DFT results

With SevenNet-l3i5 (machine-learned potential), we obtain for BiAl3O6 (Cm) a formation energy of -2.4 eV/atom. Calculations on ordered Sc₀.₅Al₀.₅N (P3m1) with PET-OMat-S (machine-learned potential) yield a formation energy of -1.5 eV/atom. With PBEsol, we obtain for RbLaSi₄ (Pmmm) a formation energy of -0.2 eV/atom. Calculations on Pb₂CGe (R3m) with PET-OMat-S (machine-learned potential) yield a formation energy of 1.0 eV/atom. Calculations on Y₂ScAlO₆ (P-6m2) with LDA yield a formation energy of -3.8 eV/atom. Calculations on Hf3S4Se2 (P-3m1) with PBE+D3(BJ) yield a formation energy of -1.6 eV/atom. Calculations on ScAlO₃ (C2/c) with PBEsol yield a formation energy of -3.5 eV/atom. Calculations on Zr₂As₃Se (P4mm) with LDA (remark: doubtful: it includes the strain energy of another functional's geometry) yield a formation energy of -1.0 eV/atom. With PET-MAD-S 1.6 (machine-learned potential), we obtain for CdHgZn₂Te₄ (Cm) a formation energy of -0.5 eV/atom. With SevenNet-0 (machine-learned potential), we obtain for Hf₃AlC (Pm-3m) a formation energy of -0.7 eV/atom. Calculations on B₃PAsSb (P3m1) with PET-OMat-S (machine-learned potential) yield a formation energy of 0.1 eV/atom. With r2SCAN, we obtain for MgZn₂O₃ (Cmc2₁) (remark: doubtful: it includes the strain energy of another functional's geometry) a formation energy of -2.1 eV/atom. With PBE, we obtain for Ta₅V₅N₁₂ (P321) (remark: doubtful: it includes the strain energy of another functional's geometry) a formation energy of -1.0 eV/atom. With r2SCAN, we obtain for Li₂CdSnGa₂ (R3m) (remark: doubtful: it includes the strain energy of another functional's geometry) a formation energy of -0.2 eV/atom. With rSCAN, we obtain for GeSi₂C₂Sn (P3m1) (remark: doubtful: it includes the strain energy of another functional's geometry) a formation energy of 0.1 eV/atom. With r²SCAN+rVV10, we obtain for ordered Cd₀.₅Hg₀.₅Br₂ (P-4m2) a formation energy of -0.9 eV/atom.